DFT results

At the r2SCAN+rVV10 level, the reaction H2 → H* + H* (dissociative adsorption) on bare InP(110) (1.47 nm² cell) shows a length of the newly formed H-P bond in the product of 1.42 angstrom and a length of the newly formed H-In bond in the product of 1.72 angstrom.